Simulation summary

compound	symmetry	system	method	result	measured
TiO2	P3121	-	DFT (PBE)	unit-cell parameter a 5.756 Å; cell parameter along the c axis 6.327 Å; crystal density 2.192 g/cc; average nearest-neighbor distance ⟨dNN⟩ 1.822 Å; shortest interatomic distance d_min 1.822 Å	TiO2 (rutile, P42/mnm): density = 4.2 g/cm³ (293 K)
Ag2Ni3Sn2	C2/m	-	DFT (PBE)	unit-cell parameter a 11.99 Å; cell length b 4.056 Å; cell parameter along the c axis 5.405 Å; crystal density 8.463 g/cc; average nearest-neighbor distance ⟨dNN⟩ 2.597 Å; angle β between the conventional lattice vectors a and c 110.1 degrees	-
Al₅GaN₆	Cm, no. 8	substitutional tin impurity at the aluminum site (Sn_Al) (site 5 of 5), 6.67% Sn substitution	DFT (LDA)	unit-cell parameter a 11.46 Å; cell length b 3.124 Å; cell parameter along the c axis 7.441 Å; average distance from the impurity site to the 4 nearest atoms 2.134 Å; relative change in mean atomic volume 2.979 %	-
La2CaSnO6	R-3	Bi substituting for Sn, 1 in 4	DFT (PBE)	unit-cell parameter a 6.048 Å; cell parameter along the c axis 14.60 Å; average distance from the impurity site to the 6 nearest atoms 2.234 Å; relative change in mean atomic volume 2.752 %	-